Calculated properties

| Crystal | Symmetry | Theory | Result |
|---|---|---|---|
| monoclinic Ba2Pd6BiTe | C2/m | r2SCAN+rVV10 | plasma frequency 2.69 eV; rms Fermi velocity 4.35 ×10⁵ m/s; resistivity times mean free path 31.4 ×10⁻¹⁶ Ω m²; lowest plasma frequency 2.52 eV; highest plasma frequency 2.90 eV; resistivity times mean free path along best axis 27.7 ×10⁻¹⁶ Ω m² |
| tetragonal SrTcPH | P4/nmm | r2SCAN | plasma frequency 3.60 eV; rms Fermi velocity 4.61 ×10⁵ m/s; resistivity times mean free path 18.2 ×10⁻¹⁶ Ω m²; lowest plasma frequency 0.88 eV; highest plasma frequency 4.37 eV; resistivity times mean free path along best axis 12.5 ×10⁻¹⁶ Ω m² |
| Sc4ZnSnO | Cmcm | r2SCAN | plasma frequency 1.33 eV; rms Fermi velocity 2.10 ×10⁵ m/s; resistivity times mean free path 63.0 ×10⁻¹⁶ Ω m²; lowest plasma frequency 1.27 eV; highest plasma frequency 1.41 eV; resistivity times mean free path along best axis 58.0 ×10⁻¹⁶ Ω m² |
| C15 LaAl2 | - | r2SCAN | plasma frequency 3.84 eV; rms Fermi velocity 4.54 ×10⁵ m/s; resistivity times mean free path 16.0 ×10⁻¹⁶ Ω m² |